First-principles data

- bare (100) face of TiN, reaction PhPO3H2 → C6H6O3P* + H* (by O-H scission, with the H going to the surface's N; PhPO3H2 = phenylphosphonic acid), 1.16 nm² supercell, gas pressure 10 Pa: transition-state theory on optB88-vdW//r²SCAN+rVV10 (remark: r2SCAN+rVV10 missed its lab check on sticking probabilities; an upper limit; no saddle was found) log10 of the reaction probability per collision (250 °C) 0.0